Simulation summary

compound & system & functional & remark & result \\
\hline
α-cristobalite SiO2(101) with 4.9 single silanols per nm² & band of the Hf-O stretch of OH bonded to Hf and In (one mode per cell) at the reacting site after the step Hf-O-H* + InMe3 → Hf-O-InMe2* + CH4 (earlier: HfCl4 binds at O-H and loses Cl as HCl, then H2O replaces the grafted group's Cl with OH, releasing HCl (three times)), 1.6 nm² cell & r2SCAN+rVV10 & such values missed their lab check in r2SCAN+rVV10; the product may have lower forms & harmonic wavenumber 553 cm^-1 \\
(0001) surface of β-Si3N4 bearing 6.0 NH2 and 6.0 NH per square nanometer & band of the antisymmetric Mo-C stretch of C bonded to Mo and O (3 modes per cell) at the reacting site after the step Mo(CO)6 → Mo(CO)5* + CO, 1.5 nm² cell & DFT-PBEsol & such values missed their lab check in r2SCAN+rVV10; the product may have lower forms; less sure, as it couples to atoms that were held & harmonic freq. (intensity-weighted avg.) 408 cm^-1 \\